Task: estimate the PET-OMAD-S (machine-learned potential) result for BaCaTi2O6 (P4/mmm) (+1% uniaxial strain along [110], other dimensions held).
Answer: elastic strain energy 1.195 meV per atom and tension-positive uniaxial stress 3.163 GPa

Task: estimate the DFT-PBE result for hexagonal SiSn (P-6m2).
Answer: volume per atom 27.8 Å3/atom

Q: What does DFT (r2SCAN) give for tetragonal K3MgNi2F9 (P4/mmm)?
A: The highest spin moment of any atom is 1.780 μ_B.

Q: What does hybrid DFT (HSE06) give for tetragonal WMoO6 (P4mm) (remark: doubtful: it includes the strain energy of another functional's geometry)?
A: The relative energy vs. the P4/nmm ordering with 100% heteroatomic pairs is -2.257 meV per atom.